compound	space group	system	functional	remark	result
W(110)/m-HfO2(010)/W(110) stack with 5.6 extra O atoms per nm²	-	W atom (bonded to 1 H at 1.86 Å and 10 W at 2.66 to 3.23 Å; bonded to the added H; 2.1 Å into the electrode from the electrode's outer plane) at interstitial H (3.3 Å into the electrode from the electrode's outer plane) in a stack	r²SCAN ΔSCF	atoms' shifts narrowly missed their lab check; one small model of the interface	W 4f BE shift vs. the same atom without the defect 0.11 eV
ordered Hf0.5Zr0.5O2	Pc, No. 7	Mg-for-Hf substitution adjacent to a W-for-Hf substitution (MgHf–WHf), polar orthorhombic phase, Hf and Zr in alternate (001) planes, charge 0, atom: W with 7 O at 1.79 to 2.22 Å, part of the defect	PBEsol ΔSCF on r²SCAN geometries	such values missed their lab check, which had only other elements	ΔEB(W 4f) relative to W_Hf (q = +2) -0.37 eV
2H-WS2	-	Ta-for-W substitution adjacent to a W vacancy (TaW–VW), 2H polytype, at the measured lattice, charge -1, atom: W with 6 S at 2.40 to 2.41 Å, 3.2 Å from the defect	HSE06 ΔSCF on r²SCAN geometries	such values missed their lab check, which had only other elements	W 4f core-level shift (CLS) referenced to the ideal bulk crystal -0.46 eV
m-HfO2	-	Ba-for-Hf substitution adjacent to a W-for-Hf substitution (BaHf–WHf), charge 0, atom: W with 7 O at 1.84 to 2.32 Å, part of the defect	PBEsol ΔSCF on r²SCAN geometries	such values missed their lab check, which had only other elements	ΔEB(W 4f) relative to W_Hf (q = +2) -0.68 eV